Calculations on O_i in a-InGaZnO4 (quench rate 270 K/ps) (at a site where it rests at charge 0 as a peroxide ion, with O bonded to Zn at 2.00 Å, In at 2.07 Å, Ga at 2.30 Å, and O bonded to Ga at 1.95 Å, In at 2.31 Å, In at 2.56 Å) with HISS (remark: a learned potential made the glass; not checked against measurements, and a related check on crystals missed; a single hole may be bound too weakly; one site in one model; includes a lasting rearrangement of the glass) yield an effective correlation energy U of -0.52 eV.